We ran r2SCAN with HSE06 band edges on an O atom occupying a P lattice site in Zn2GeSiP4 [I-4, No. 82] and found that its emission bandwidth at room temperature for hole capture by a center of charge -1 is 0.35 eV.
When an interstitial Ru atom in WO3 (tungsten(VI) oxide) [P21/c, No. 14] is calculated with DD-RSH-CAM, the emission bandwidth at room temperature for hole capture by a center of charge +3 is 0.73 eV.
We ran r2SCAN with HSE06 band edges on an O antisite on the F site in KBOF2 [P21/c, No. 14] (Wyckoff 4e, x = 0.42, y = 0.17, z = 0.68) (remark: further charges may be stable) and found that its luminescence band width at room temperature for capture of an electron by the defect with charge 0 is 0.97 eV.
When a Co atom occupying a Si lattice site in 3C-silicon carbide [F-43m, No. 216] is calculated with r2SCAN with HSE06 band edges, the emission bandwidth at room temperature for hole capture by a center of charge 0 is 0.37 eV.